{"formula": "(-111) surface of monoclinic HfO2, originally clean, then F-substituted (O replaced by 2 F, 10.7 per nm²)", "case": "recoil ejection of HfF2 from the surface, individual trajectory after a 10.88 eV surface-normal kick toward the vacuum on HfF2 as a whole, linked to the slab by 4 Hf–F bonds, its Hf located 1.63 Å below the uppermost atom, 1.31 nm² cell at 0 K", "xc": "r2SCAN molecular dynamics", "remark": "may be off, as the trajectory didn't conserve energy well", "ΔPE at 179.97 fs [eV]": 5.31}
{"formula": "Cl-terminated Si0.5Ge0.5(100)-(2×1) (one Cl per dimer atom)", "case": "one impact of a neutral 35 eV Ar atom, vertical incidence, aimed 0.1 Å from the highest Si, line passing 0.64 Å from an Cl at z = +1.9 Å and 0.10 Å from an Si at z = 0 (z up from the top), slab 0 K, depth below the host's top atom, negative above", "xc": "r2SCAN molecular dynamics", "remark": "one trajectory, not a mean", "ΔPE at 437.3 fs [eV]": 13.47}
{"formula": "pristine (100) facet of TiN", "case": "one impact of a neutral 15 eV Ar atom, along the surface normal, projectile path 1.08 Å from N at the top and 1.12 Å from Ti 0.2 Å down from the top, 0 K slab, depths from the highest atom of the host, negative above it", "xc": "r2SCAN molecular dynamics", "remark": "one trajectory, not a mean", "ΔPE at 1.3 fs [eV]": -0.03, "ΔPE at 8.9 fs [eV]": -0.03, "ΔPE at 16.6 fs [eV]": 0.16, "ΔPE at 24.4 fs [eV]": 1.55, "ΔPE at 33.3 fs [eV]": 6.82, "ΔPE at 38 fs [eV]": 9.33}
{"formula": "reconstructed bare β-Si3N4(0001)", "case": "one impact of a neutral 15 eV Ar atom, incident along the surface normal, impact point 0.1 Å from the centre of the widest gap among the topmost atoms, path 0.24 Å from N at 1.7 Å below the top and 1.54 Å from Si at 1.9 Å below the top, substrate at 0 K, depths relative to the highest host atom, positive downward", "xc": "r2SCAN molecular dynamics", "remark": "one trajectory, not a mean", "ΔPE at 1.3 fs [eV]": -0.03, "ΔPE at 8.9 fs [eV]": 0.26, "ΔPE at 16.8 fs [eV]": 2.32, "ΔPE at 24.1 fs [eV]": 6.29, "ΔPE at 28.2 fs [eV]": 6.99, "ΔPE at 64.9 fs [eV]": 9.24}
{"formula": "initially clean Mo(100) with 2.5 Cl atoms added per nm²", "case": "recoil ejection of MoCl from the surface, MoCl incl. shared ligands, outward surface-normal recoil of 8.093 eV (one trajectory), 9 Mo-Mo and 1 Cl-Mo surface bonds, Mo 2.12 Å below the top atom, 0.79 nm² cell, 0 K", "xc": "r2SCAN molecular dynamics", "ΔPE at 177.6 fs [eV]": 6.64, "ΔPE at 226.72 fs [eV]": 6.96}